Calculations on K-doped, O-deficient tetragonal HfO2 (P42/nmc) with K on 6.25% of cation sites and compensating vacancies on 4.69% of O sites (cell and ions relaxed to zero stress, single Hf30K2O61 SQS cell) with r²SCAN+rVV10 (remark: the tetragonal cell is distorted, and is tetragonal only on average; the cell is held, and may deform if free) yield a mean Z* of K of 1.21 e, a mean Z* of Hf of 5.16 e and a mean Z* of O of -2.58 e.